DFT results

crystal; system; theory; remark; (-1/+1) thermodynamic transition level below the conduction band edge [eV]; (-1/+1) thermodynamic transition level above the valence band edge [eV]
N on O's site in amorphous InGaZnO4 of low density (5.24 g/cm³); at an O site originally bonded to Zn at 2.02 Å, Zn at 2.04 Å, In at 2.22 Å, In at 2.23 Å; HISS; "a learned potential made the glass; not checked against measurements, and a related check on crystals missed; one site in one model; includes a lasting rearrangement of the glass"; 1.55; 1.98